one W atom on free-standing graphene with a single C vacancy whose 3 rim atoms are replaced by N | HSE06+rVV10 on r2SCAN+rVV10 geometries (remark: the same calculation in r2SCAN+rVV10 missed its lab check) | relative energy of the permeation transition state (reference: isolated atom): -2.47 eV | transition-state energy for passing through the sheet, relative to an adatom on the pristine sheet: -1.92 eV
amorphous Al₂O₃ with 7.2 OH per 100 Å² of surface, reaction O-H* + GaCl3 → O-GaCl2* + HCl at a full inhibitor layer of (dimethylamino)trimethylsilane (bound by SiMe3(NMe2) + H* → SiC3H9* + C2H7N; 2.7 per nm²), less one molecule per cell,, at a gas pressure of 10 Pa, in a 1.11 nm² simulation cell | transition-state theory on ωB97M-V//r2SCAN+rVV10 (remark: not checked against measurements; from a constrained structure, not a true saddle; one patch of a glass that a learned potential made; the slab has a lower form; the true top may be higher; with estimated vibrations) | Arrhenius activation energy of the reaction from the adsorbed state at 250 °C: 1.36 eV | log10 of the forward rate constant from the adsorbed state (s⁻¹) at 250 °C: 0.0 | log10 of the reaction probability per impingement at T = 250 °C: 0.0
the gas-phase dissociative electron attachment e⁻ + SeO → Se⁻ + O | PBE0-D3(BJ)//ωB97X-D3(BJ) (remark: not checked against measurements) | 0 K thermochemical limit for the reaction: 2.39 eV
pristine Cu(100), ordered monolayer of the thiol C18H38S (R-SH → RS* + ½ H2, R = octadecyl) | BEEF-vdW on rev-vdW-DF2 geometries (remark: this kind of calculation missed its lab check; without the metal adatoms that real thiolates bind) | grafting density giving the lowest per-molecule energy (of 3.94, 4.51 and 5.26): 4.51 molecules/nm²
wurtzite BeO, H replacing O, q = -1, H relaxed off-site to a vacancy–interstitial-like geometry, no electron–phonon scattering, defect density 1e20 cm⁻³, isotropic average | HSE06 (partly with r2SCAN force constants) + T-matrix and Boltzmann transport (remark: the same calculation in r2SCAN missed its lab check on dopants that give free carriers) | lattice thermal conductivity at room temperature with defect scattering from the mass difference only: 303 W m-1 K-1
V_O in amorphous In-Ga-Zn-O (In:Ga:Zn = 5:1:3 at. ratio), 168-atom model no. 4, E_F = E_CBM, chemical potential from ½O₂ | HISS (remark: a learned potential made the glass; not checked against measurements; corrected for the glass's own relaxation) | E_f at the most stable site (q = +2): 2.62 eV
V_O near the a-Al₂O₃/a-InGaZn₄O₇ interface, 0.2 Å into the amorphous Al2O3 from interface 1, total charge +1, reaction: H in the O vacancy → the vacancy + H on a nearby anion | r²SCAN (remark: one path at one site in one model; may include a change elsewhere in the stack; not checked against measurements) | forward reaction barrier: 1.21 eV | back-reaction barrier, E_b,rev: 1.22 eV | E_FS − E_IS: -0.01 eV
V_O with added Cl near the a-Al₂O₃/a-InGaZnO₄ interface, 0.6 angstroms inside the Al₂O₃ (amorphous) from interface 1 | HSE06 (remark: one site in one model) | net magnetic moment (spin only) in charge state +1: 0.00 Bohr magnetons | d_min of the Cl atom (bond to Al, q = +1): 2.391 Å | atomic charge of Cl in the intrinsic atomic orbital basis, charge state +1: -0.13 e